Pt8GeSi3 (C2/m), neutral Si vacancy (site 2 of 2), 24-atom cell / DFT (r2SCAN) / average outward movement of the atoms coordinating the defect site: -0.032 Å / maximum displacement of a host atom from its unrelaxed position: 0.040 Å
trigonal CdZn3S2Se2 (No. 156), neutral Se vacancy (V_Se) (next to 3 Cd and 1 Zn), 32-atom cell / DFT (PBEsol) / average outward movement of the atoms coordinating the defect site: -0.266 Å / maximum displacement of a host atom from its unrelaxed position: 0.556 Å
trigonal Sc3C2F (No. 164), neutral Sc vacancy (V_Sc) (6-fold site), 24-atom cell / DFT (r2SCAN) / average outward movement of the atoms coordinating the defect site: 0.083 Å / maximum displacement of a host atom from its unrelaxed position: 0.084 Å
tetragonal Hf3TiC2N2 (No. 99), neutral N vacancy (V_N) (next to 2 Hf and 4 Ti), 32-atom cell / DFT (PBE) / average outward movement of the atoms coordinating the defect site: 0.120 Å / maximum displacement of a host atom from its unrelaxed position: 0.161 Å
Mg2Zn3S4Se (Cm), neutral Mg vacancy (next to 3 S and 1 Se), 30-atom cell / DFT (PBEsol) / average outward movement of the atoms coordinating the defect site: -0.190 Å / maximum displacement of a host atom from its unrelaxed position: 0.201 Å
fluorite-type PtSn2 (No. 225), neutral Sn vacancy (V_Sn), 24-atom cell / DFT (PBE) / average outward movement of the atoms coordinating the defect site: 0.093 Å / maximum displacement of a host atom from its unrelaxed position: 0.155 Å
trigonal GeSb4Te4 (No. 164), neutral Sb vacancy (V_Sb) (3-fold site), 36-atom cell / DFT (PBE) / average outward movement of the atoms coordinating the defect site: -0.034 Å / maximum displacement of a host atom from its unrelaxed position: 0.325 Å
rhombohedral GeSb2SeTe3 (No. 160), neutral Se vacancy (V_Se), 28-atom cell / rev-vdW-DF2 / average outward movement of the atoms coordinating the defect site: -0.070 Å / maximum displacement of a host atom from its unrelaxed position: 0.133 Å
rhombohedral ZrTiN2 (No. 166), neutral Zr antisite on the Ti site (Zr_Ti), 28-atom cell / DFT (PBEsol) / average outward movement of the atoms coordinating the defect site: 0.058 Å / maximum displacement of a host atom from its unrelaxed position: 0.058 Å
periclase (MgO), neutral O vacancy (V_O), 54-atom cell / DFT (LDA) / average outward movement of the atoms coordinating the defect site: 0.010 Å / maximum displacement of a host atom from its unrelaxed position: 0.010 Å
hexagonal La5Sb3 (No. 193), neutral Sb vacancy (V_Sb), 32-atom cell / DFT (r2SCAN) / average outward movement of the atoms coordinating the defect site: 0.029 Å / maximum displacement of a host atom from its unrelaxed position: 0.115 Å
krutaite (CuSe2), neutral Se antisite on the Cu site (Se_Cu), 24-atom cell / DFT (PBEsol) / average outward movement of the atoms coordinating the defect site: 0.142 Å / maximum displacement of a host atom from its unrelaxed position: 0.143 Å
rhombohedral InVC2 (No. 160), neutral vanadium vacancy (Vac_V), 28-atom cell / DFT (PBEsol) / average outward movement of the atoms coordinating the defect site: 0.964 Å / maximum displacement of a host atom from its unrelaxed position: 3.030 Å
4H-ZnS (P63mc), neutral S vacancy (site 2 of 2), under +1.6% of biaxial strain in the (0001) plane, 32-atom cell / DFT (PBEsol) / average outward movement of the atoms coordinating the defect site: -0.134 Å / maximum displacement of a host atom from its unrelaxed position: 0.627 Å
monoclinic W2MoS4Se2 (No. 8), neutral Se antisite on the S site (Se_S) (site 1 of 4), 27-atom cell / PBE+D3(BJ) / average outward movement of the atoms coordinating the defect site: 0.011 Å / maximum displacement of a host atom from its unrelaxed position: 0.034 Å
rhombohedral LiNbO3 (No. 161), neutral Nb vacancy (V_Nb), 40-atom cell / DFT (PBE) / average outward movement of the atoms coordinating the defect site: 0.488 Å / maximum displacement of a host atom from its unrelaxed position: 0.644 Å